When YCuIn$_{3}$ in I4mm, no. 107 is calculated with MS-PBEl (remark: doubtful: it includes the strain energy of another functional's geometry), the formation energy from the elements is -0.33 eV per atom.
When FeNi$_{2}$MgN in P4/mmm, no. 123 is calculated with DFT-PBEsol, the v$_{t}$ (polycrystal) is 3.620 km/s and the Debye temperature (elastic) is 547.7 K.
When YSeO$_{3}$F in P2$_{1}$/m, no. 11 (+1.5% [100] uniaxial strain) is calculated with r²SCAN+D3(BJ)-ATM, the energy relative to the unstrained structure is 1.715 meV per atom and the longitudinal stress in uniaxial tension (+) or compression (−) is 2.207 GPa.
When Ag$_{4}$S$_{3}$O$_{3}$ in P1, no. 1 is calculated with DFT-PBEsol, the mean atomic volume is 16.2 A^3/atom.